{"compound": "PtCaH2", "space_group": "P4/mmm, No. 123", "method": "anisotropic Eliashberg theory in PBEsol", "superconducting critical temperature T_c (anisotropic Migdal–Eliashberg) [K]": 0.8}
{"compound": "ZnNa4PCl3", "space_group": "P63/mmc, No. 194", "method": "r2SCAN+rVV10 with independent particles and HSE06's gap, at long wavelengths", "long-wavelength birefringence in the independent-particle approximation": 0.281, "static refractive index in the independent-particle approximation": 1.98}
{"compound": "Ga2Sr3N4", "space_group": "Pnna, No. 52", "method": "r2SCAN", "net magnetization [Bohr magnetons per atom]": 0.00}
{"compound": "K2BrClF2", "space_group": "Cmcm", "system": "gap: HSE06, wavelength: 532, thickness: 500", "method": "r2SCAN+rVV10 with independent particles and HSE06's gap", "spread in the absorption edge across light polarizations [eV]": 0.54, "optical absorption coefficient α at 532 nm [per μm]": 0.00, "theoretical maximum solar cell efficiency for a film 500 nm thick [%]": 0.0, "IPA optical dielectric constant": 2.44}
{"compound": "Zn3HgTe4", "space_group": "I-42m, No. 121", "system": "temperature: 300, bands: hse06, carriers: electrons, doping: 19", "method": "AMSET (r2SCAN's bands fitted to HSE06's, with spin-orbit coupling)", "μ_n at room temperature from AMSET [cm2/V·s]": 610, "AMSET electron mobility along the second-best axis at room temperature [cm2/V·s]": 617, "relative contribution of polar optical phonons to electron scattering in the pure crystal at room temperature [%]": 97, "Fröhlich scattering rate for electrons in the pristine material at room temperature [per ps]": 26.5, "μ_e (n = 10¹⁹ cm⁻³, 300 K, AMSET) [cm2/V·s]": 659, "electron conductivity σ_n at room temperature (10¹⁹ electrons/cm³, AMSET) [S/cm]": 1055}
{"compound": "SnZr2O5", "space_group": "P21/c, No. 14", "method": "r2SCAN", "theoretical density [g/cm³]": 5.32, "E_compound − E_competing phases [meV atom⁻¹]": 63, "E_coh [eV/atom]": 6.70}
{"compound": "TiZrGe", "space_group": "P4/nmm, No. 129", "method": "r2SCAN", "cell volume per atom [Å3/atom]": 18.2}
{"compound": "AgPdMg", "space_group": "P4mm, No. 99", "method": "r2SCAN", "ρ(300 K) for 8 nm × 8 nm wire from r2SCAN [micro-ohm cm]": 16.5}